## the gas-phase ion-pair formation e⁻ + In(CH2SiMe3)Cl2 → In(CH2SiMe3)Cl⁺ + Cl⁻ + e⁻
ωB97M-V//ωB97X-D3(BJ) results
remark: not checked against measurements
thermochemical threshold energy at 0 K: 6.97 eV

## gas-phase dissociative electron attachment e⁻ + Al(OMe)2 → Al(OMe) + OCH3⁻
PBE0-D3(BJ)//ωB97X-D3(BJ) results
remark: not checked against measurements
thermochemical threshold energy at 0 K: 1.26 eV

## the gas-phase dissociative electron attachment e⁻ + InCl3(py) → InCl2(py)⁻ (as loosely held pieces) + Cl, py: pyridine
ωB97M-V//ωB97X-D3(BJ) results
remark: not checked against measurements
thermochemical threshold energy at 0 K: 1.36 eV

## electron-impact ion-pair formation from gas-phase TiCl<sub>4</sub>(AsH<sub>3</sub>) giving TiCl<sub>3</sub>(AsH<sub>3</sub>)⁺ and Cl⁻
ωB97M-V//ωB97X-D3(BJ) results
remark: not checked against measurements
thermochemical threshold energy at 0 K: 7.21 eV

## electron-impact ion-pair formation from gas-phase InCl(NH<sub>2</sub>)<sub>2</sub> giving In(NH<sub>2</sub>)<sub>2</sub>⁺ and Cl⁻
B2GP-PLYP-D3(BJ)//ωB97X-D3(BJ) results
remark: not checked against measurements
thermochemical threshold energy at 0 K: 7.15 eV

## dissociative ionization of gas-phase CCl<sub>2</sub>I<sub>2</sub> by electron impact to give CCl<sub>2</sub>I⁺ + I + 2e⁻
r²SCAN-D4//ωB97X-D3(BJ) results
thermochemical threshold energy at 0 K: 9.18 eV

## the gas-phase dissociative electron attachment e⁻ + InCl2(NH3) → InCl(NH3)⁻ (as loosely held pieces) + Cl
r²SCAN-D4//ωB97X-D3(BJ) results
remark: not checked against measurements
thermochemical threshold energy at 0 K: 2.19 eV

## Al⁻ formation from gaseous Al(OSiH<sub>3</sub>) by electron attachment with loss of neutral SiH<sub>3</sub>O
ωB97M-V//ωB97X-D3(BJ) results
remark: not checked against measurements
thermochemical threshold energy at 0 K: 5.65 eV

## gas-phase dissociative ionization e⁻ + AlMe(NMe2) → Al(NMe2) + CH3⁺ + 2 e⁻
B2GP-PLYP-D3(BJ)//ωB97X-D3(BJ) results
remark: not checked against measurements
thermochemical threshold energy at 0 K: 11.40 eV

## dissociative (e,2e) reaction of gas-phase ZrO<sub>2</sub> leading to neutral ZrO and the O⁺ ion
CCSD(T)//ωB97X-D3(BJ) results
remark: not checked against measurements; a ground state's spin is unsure
thermochemical threshold energy at 0 K: 19.93 eV

## gas-phase dissociative electron attachment e⁻ + MoOCl(OEt) → MoOCl⁻ + OEt
ωB97M-V//ωB97X-D3(BJ) results
remark: not checked against measurements; a ground state's spin is unsure; a structure keeps a stray imaginary mode
thermochemical threshold energy at 0 K: 2.54 eV

## dissociative (e,2e) reaction of gas-phase CH<sub>3</sub>CF<sub>3</sub> leading to neutral CH<sub>3</sub>CF<sub>2</sub> and the F⁺ ion, parent molecule: 1,1,1-trifluoroethane
PBE0-D3(BJ)//ωB97X-D3(BJ) results
thermochemical threshold energy at 0 K: 22.70 eV

## electron-impact ion-pair formation from gas-phase SbFBr giving SbF⁺ and Br⁻
PBE0-D3(BJ)//ωB97X-D3(BJ) results
remark: not checked against measurements
thermochemical threshold energy at 0 K: 8.26 eV

## gas-phase dissociative ionization e⁻ + CH3C≡CH → CH2C≡CH⁺ + H + 2 e⁻, parent molecule: propyne
r²SCAN-D4//ωB97X-D3(BJ) results
thermochemical threshold energy at 0 K: 12.40 eV

## the gas-phase ion-pair formation e⁻ + BHMe2 → BHMe⁺ + CH3⁻ + e⁻
PBE0-D3(BJ)//ωB97X-D3(BJ) results
remark: not checked against measurements
thermochemical threshold energy at 0 K: 11.50 eV

## gas-phase dissociative ionization e⁻ + BCl2(OEt) → BCl2⁺ + OEt + 2 e⁻
B2GP-PLYP-D3(BJ)//ωB97X-D3(BJ) results
remark: not checked against measurements; a structure keeps a stray imaginary mode
thermochemical threshold energy at 0 K: 13.11 eV

## gas-phase dissociative electron attachment e⁻ + LaEtCl2 → LaEtCl + Cl⁻
PBE0-D3(BJ)//ωB97X-D3(BJ) results
remark: not checked against measurements
thermochemical threshold energy at 0 K: 1.80 eV

## electron-impact ion-pair formation from gas-phase POBr<sub>3</sub> giving PBr<sub>3</sub>⁺ and O⁻
ωB97M-V//ωB97X-D3(BJ) results
remark: not checked against measurements
thermochemical threshold energy at 0 K: 12.93 eV

## the gas-phase dissociative electron attachment e⁻ + Mo(CO)3(PH3) → Mo(CO)2(PH3)⁻ + CO
B2GP-PLYP-D3(BJ)//ωB97X-D3(BJ) results
remark: not checked against measurements
thermochemical threshold energy at 0 K: 0.97 eV

## gas-phase ion-pair formation e⁻ + HfMe(NMe2) → HfMe⁺ + NMe2⁻ + e⁻
PBE0-D3(BJ)//ωB97X-D3(BJ) results
remark: not checked against measurements; the spin-orbit correction may lower a closed shell slightly too much
thermochemical threshold energy at 0 K: 9.83 eV

## gas-phase dissociative electron attachment e⁻ + MoCp2(NH2) → MoCp(NH2)⁻ + Cp
B2GP-PLYP-D3(BJ)//ωB97X-D3(BJ) results
remark: not checked against measurements; spin-contaminated; an electronic state is unsure
thermochemical threshold energy at 0 K: 3.62 eV

## gas-phase dissociative electron attachment e⁻ + GaH2(SMe) → GaH(SMe)⁻ + H
PBE0-D3(BJ)//ωB97X-D3(BJ) results
remark: not checked against measurements
thermochemical threshold energy at 0 K: 1.57 eV

## production of NH<sub>2</sub>⁻ plus ZrCl<sub>2</sub>(NH<sub>2</sub>) by dissociative attachment of a free electron to vapor-phase ZrCl<sub>2</sub>(NH<sub>2</sub>)<sub>2</sub>
r²SCAN-D4//ωB97X-D3(BJ) results
remark: not checked against measurements
thermochemical threshold energy at 0 K: 3.53 eV

## the gas-phase ion-pair formation e⁻ + GaBr3 → GaBr2⁺ + Br⁻ + e⁻
r²SCAN-D4//ωB97X-D3(BJ) results
remark: not checked against measurements
thermochemical threshold energy at 0 K: 8.09 eV